Calculated properties

| formula | case | functional | remark | result |
|---|---|---|---|---|
| clean C54-TiSi₂(001) | RuO4 adsorbed, surface cell area 1.57 nm² | r2SCAN+rVV10 | includes a rearrangement of the surface; the adsorbed molecule has a nearly broken bond; the slab has a lower form | minimum O(molecule)–Ti(surface) distance 1.80 angstrom; minimum O(molecule)–Si(surface) distance 1.71 angstrom; Δd_max(Ru–O)/d0 upon adsorption 21 %; net Bader charge of the adsorbed molecule -2.89 e |
| clean TiN (100) facet | tricarbonyl(trimethylenemethane)ruthenium adsorbed on a full inhibitor layer of pyrrole (bound by pyrrole → C4H4N* + ½ H2; 3.9 per nm²), less one molecule per cell,, surface cell area 1.78 nm² | r2SCAN+rVV10 | the inhibitors move aside, over an unknown barrier | minimum O(molecule)–Ti(surface) distance 2.27 angstrom; z-position of the precursor Ru relative to the top heavy atom of the undisturbed layer 0.0 angstrom; net Bader charge of the adsorbed molecule -0.08 e |